Calculated properties

Crystal; Space group; Case; Functional; Result
orthorhombic Ru2La2SiGe; Imma, #74; -; DFT-r2SCAN; "density of states N(E) averaged over approximately E_F ± 0.4 eV 0.661 states/eV per atom; maximum phonon frequency at Γ (simulation cell) 349.5 cm^-1; ΔE_mix vs. P4/nmm LaRuGe and P4/nmm LaRuSi -0.443 meV/atom"
rhombohedral AlZn3Li2; R-3m, #166; -; r²SCAN+D3(BJ); density of states N(E) averaged over approximately E_F ± 0.4 eV 0.245 states/eV per atom
rhombohedral B4Al3Sb4As3; R3m, #160; -; DFT-HSE06; density of states N(E) averaged over approximately E_F ± 0.4 eV 0.049 states/eV per atom
tetragonal TaW3Si8; P4/mmm, #123; -; HLE17; density of states N(E) averaged over approximately E_F ± 0.4 eV 0.196 states/eV per atom
CuGeAs2; I-42d; -; DFT-PBEsol; density of states N(E) averaged over approximately E_F ± 0.4 eV 0.428 states/eV per atom
orthorhombic Co4LuYGe4; Cmmm, #65; -; MS-PBEl; density of states N(E) averaged over approximately E_F ± 0.4 eV 0.516 states/eV per atom
trigonal Co9MoV2; P-3m1, #164; -; DFT-HSE06; "density of states N(E) averaged over approximately E_F ± 0.4 eV 0.479 states/eV per atom; shear modulus (VRH average) 178.3 GPa; isotropic Young's modulus in the Voigt–Reuss–Hill (VRH) scheme 444.5 GPa; maximum phonon frequency at Γ (simulation cell) 329.3 cm^-1; Poisson's ratio (Voigt–Reuss–Hill average) 0.247; polycrystalline longitudinal sound velocity 7.455 km/s"
monoclinic Sr4P3N; Cm, #8; -; DFT-HSE06; density of states N(E) averaged over approximately E_F ± 0.4 eV 0.379 states/eV per atom
AuPt2; C2/m; -; DFT-r2SCAN; density of states N(E) averaged over approximately E_F ± 0.4 eV 1.147 states/eV per atom
tetragonal V4TaZr3Ge4; I4mm, #107; -; HISS; density of states N(E) averaged over approximately E_F ± 0.4 eV 0.276 states/eV per atom
rock salt indium monoantimonide; Fm-3m, #225; -; DFT-r2SCAN; density of states N(E) averaged over approximately E_F ± 0.4 eV 0.557 states/eV per atom
Ca3In6BiSb2; C2/m; -; DFT-PBEsol; density of states N(E) averaged over approximately E_F ± 0.4 eV 0.415 states/eV per atom
rhombohedral SnGe2Sb2Te6; R3m, #160; under 4 GPa pressure; r²SCAN+rVV10; density of states N(E) averaged over approximately E_F ± 0.4 eV 0.234 states/eV per atom
monoclinic Nb3TiSi8; Cm, #8; -; LAK; density of states N(E) averaged over approximately E_F ± 0.4 eV 0.387 states/eV per atom
Mg2AgHg3; R-3m; -; DFT-PBEsol; "density of states N(E) averaged over approximately E_F ± 0.4 eV 0.315 states/eV per atom; maximum phonon frequency at Γ (simulation cell) 209.6 cm^-1"
Ti6NbV2Zn3; Cmmm; -; optB88-vdW; density of states N(E) averaged over approximately E_F ± 0.4 eV 1.356 states/eV per atom
rhombohedral In6AuCu2Pd3; R-3, #148; -; DFT-PBEsol; "density of states N(E) averaged over approximately E_F ± 0.4 eV 0.413 states/eV per atom; maximum phonon frequency at Γ (simulation cell) 219.2 cm^-1; ΔE_mix vs. P-3m1 PdAuIn2 and P-3m1 PdCuIn2 8.292 meV/atom"
tetragonal NiV; P4/nmm, #129; -; DFT-r2SCAN; "density of states N(E) averaged over approximately E_F ± 0.4 eV 0.867 states/eV per atom; maximum phonon frequency at Γ (simulation cell) 320.1 cm^-1"
Ba2SrPd6Sn3; C2/m; -; DFT-HSE06; "density of states N(E) averaged over approximately E_F ± 0.4 eV 0.470 states/eV per atom; ΔE_mix vs. R-3m BaPd2Sn and R-3m SrPd2Sn 3.029 meV/atom"
monoclinic BiAl2AsTe4; P2/m, #10; -; DFT-r2SCAN; "density of states N(E) averaged over approximately E_F ± 0.4 eV 0.479 states/eV per atom; maximum phonon frequency at Γ (simulation cell) 225.8 cm^-1"
HfCuAl2; C2/m; -; DFT-PBEsol; density of states N(E) averaged over approximately E_F ± 0.4 eV 0.380 states/eV per atom
Y2SeS; R3m; -; rMS-RPBEl; density of states N(E) averaged over approximately E_F ± 0.4 eV 0.238 states/eV per atom
trigonal MoTi5CN5; P3m1, #156; -; HSE03; density of states N(E) averaged over approximately E_F ± 0.4 eV 0.355 states/eV per atom
orthorhombic AuPdSrSi2; F222, #22; -; DFT-r2SCAN; density of states N(E) averaged over approximately E_F ± 0.4 eV 0.414 states/eV per atom
orthorhombic Al3Mo; Fmmm, #69; -; BEEF-vdW; density of states N(E) averaged over approximately E_F ± 0.4 eV 0.732 states/eV per atom
tetragonal PbSnBe2Sb4; I-4, #82; -; DFT-r2SCAN; "density of states N(E) averaged over approximately E_F ± 0.4 eV 0.094 states/eV per atom; maximum phonon frequency at Γ (simulation cell) 480.0 cm^-1; ΔE_mix vs. I-42d BeSnSb2 and I-42d BePbSb2 1.145 meV/atom"
orthorhombic Al2Mn4ScLaMg2; C222, #21; -; DFT-r2SCAN; "density of states N(E) averaged over approximately E_F ± 0.4 eV 0.701 states/eV per atom; spin polarization around the Fermi energy -25.56 %; largest on-site spin moment 2.214 Bohr magnetons"
1T-vanadium(IV) sulfide; -; -; rVV10; "density of states N(E) averaged over approximately E_F ± 0.4 eV 0.621 states/eV per atom; spin polarization around the Fermi energy 11.09 %; largest on-site spin moment 0.576 Bohr magnetons"
rhombohedral MoNb3S8; R3m, #160; (0001) biaxial strain, ε = +3%; rVV10; "density of states N(E) averaged over approximately E_F ± 0.4 eV 0.719 states/eV per atom; strain energy E_s 23.51 meV/atom; average in-plane normal stress (+ tensile, − compressive) 6.118 GPa"
orthorhombic GaAl2Zn3Ir6; Immm, #71; -; DFT-HSE06; "density of states N(E) averaged over approximately E_F ± 0.4 eV 0.194 states/eV per atom; ΔE_mix vs. Fm-3m Ir2ZnGa and Fm-3m Ir2ZnAl -1.297 meV/atom"
B5N3As2; Amm2; -; DFT-PBEsol; "density of states N(E) averaged over approximately E_F ± 0.4 eV 0.128 states/eV per atom; shear modulus (VRH average) 58.74 GPa; isotropic Young's modulus in the Voigt–Reuss–Hill (VRH) scheme 154.4 GPa; maximum phonon frequency at Γ (simulation cell) 1407 cm^-1; Poisson's ratio (Voigt–Reuss–Hill average) 0.315; polycrystalline longitudinal sound velocity 7.590 km/s"
tetragonal AlGa2Ba2Si; P-4m2, #115; -; PBEsol+D3(BJ); density of states N(E) averaged over approximately E_F ± 0.4 eV 0.481 states/eV per atom